## Mg4TiSnO8 [P-1], -0.5% biaxial strain in the (001) plane
PET-OMat-S (machine-learned potential) results
elastic strain energy: 0.448 meV/atom
mean biaxial stress (tension positive): -1.193 GPa

## L12 TiAl3 [Pm-3m], -2% uniaxial strain along [110]
PET-MAD-S 1.6 (machine-learned potential) results
elastic strain energy: 3.244 meV/atom
uniaxial stress σ (positive in tension): -3.601 GPa

## Sn$_{3}$TiSSe$_{7}$ [P3m1, #156], -1.5% (0001) biaxial strain
rVV10 results
elastic strain energy: 4.149 meV/atom
mean biaxial stress (tension positive): -1.739 GPa

## Ca2HfBiO6 [R3], +3% uniaxial strain along [1-100]
MACE-MPA-0 (machine-learned potential) results
elastic strain energy: 6.365 meV/atom
uniaxial stress σ (positive in tension): 4.745 GPa

## Si$_{5}$Ge$_{6}$C [P3m1, #156], under uniaxial strain of +0.75% in the [0001] direction
DFT-PBEsol results
elastic strain energy: 0.574 meV/atom
uniaxial stress σ (positive in tension): 1.285 GPa

## AlB4N5 [I-4m2], -0.5% biaxial strain in the (100) plane
GFN1-xTB (tight binding) results
elastic strain energy: 0.801 meV/atom
mean biaxial stress (tension positive): -3.752 GPa

## TiS$_{3}$ [P2$_{1}$/m, #11], under +1.5% shear between [010] and [001]
rev-vdW-DF2 results
elastic strain energy: 0.273 meV/atom
shear stress: 0.330 GPa

## V$_{4}$O$_{9}$ [Pnma, #62], under uniaxial strain of +1% in the [010] direction
MACE-MPA-0 (machine-learned potential) results
elastic strain energy: 0.446 meV/atom
uniaxial stress σ (positive in tension): 1.103 GPa